First-principles data

Zn(C2H5)2 on Mo(110) with 3.6 preadsorbed C2H5 per nm², surface cell area 1.12 nm² by rev-vdW-DF2 (remark: the layer rearranges into a higher form than its reference, and a lower one may exist; an adsorbed state may be short-lived) => nearest-neighbour Zn_ads–Mo_surf distance 2.69 Å, nearest-neighbour C_ads–Mo_surf distance 2.29 Å, nearest-neighbour H_ads–Mo_surf distance 2.01 Å, longest Zn-C bond length in the adsorbate 2.25 Å, longest intra-adsorbate C-C bond length 1.53 Å, length of the C–H bond in the adsorbed state 1.16 Å